DFT results

With r2SCAN meta-GGA, we obtain for an O atom (bonded to 3 In and 1 Zn; 2.69 Å from the defect) at an O vacancy holding one H (charge +1; as H on metal; the missing O was bonded to 2 In and 1 Zn; nearest metals In at 2.1 Å, In at 2.1 Å, Zn at 2.3 Å, Ga at 2.9 Å and Zn at 3.1 Å) in non-crystalline InGaZnO₄ (remark: such values missed their lab check; a learned potential made the glass; the structure isn't a minimum in HSE06) a ¹⁷O C_Q of -2.90 MHz and an asymmetry η_Q of the quadrupole coupling tensor of 0.76.